formula & space group & functional & result \\
\hline
tetragonal ordered Ta$_{0.5}$Nb$_{0.5}$Pd & P4/mmm, no. 123 & DFT-PBEsol & basal-plane ρλ 7.233 10⁻¹⁶ Ω m²; ρλ figure of merit for c-axis transport 7.216 10⁻¹⁶ Ω m²; VRH Poisson's ratio 0.333 \\
trigonal Pb$_2$TeCl$_2$ & P$\bar{3}$m1, no. 164 & DFT (LDA) & atomic volume 29.1 Å³ per atom \\